DFT results

Compound; Symmetry; Functional; Volume [Å³/atom]
TaW2; Fmmm, no. 69; SevenNet-l3i5 (machine-learned potential); 16.8